Crystal	Space group	Theory	Density of states at the Fermi level [per eV per atom]
Ni$_4$CoO$_8$	C2/m	r2SCAN+U	0.12
Sc2PtSn	P21/m	r2SCAN	0.19
Y2NbRh3	R-3m	r2SCAN	0.47
La$_2$Mg$_4$RhAg	Amm2	r2SCAN	0.52
GdCoC	P4$_2$/mmc	r2SCAN	0.49
Ca$_2$ScPt$_7$Ge$_3$	I$\bar{4}$m2	r2SCAN	0.29
Ca$_2$Ag	Pnma	r2SCAN	0.69
Sr$_2$NiRuIn$_4$	Amm2	r2SCAN	0.59
ScTa$_4$Mn$_5$	P4/mmm	r2SCAN	0.55
Ca$_3$PtGa$_3$Ge$_2$	P$\bar{6}$2m	r2SCAN	0.26
Ca$_2$Ni$_3$IrGe$_4$	P$\bar{4}$m2	r2SCAN	0.38
orthorhombic cobalt diselenide	Pnnm	r2SCAN	0.28
Hf4FeBi2	I4/mcm	r2SCAN	0.58
Ho$_4$RhCd	F$\bar{4}$3m	r2SCAN	0.80
Ir2CrGe	I4/mmm	r2SCAN	0.28
FeZn$_8$	I4/mmm	r2SCAN	0.25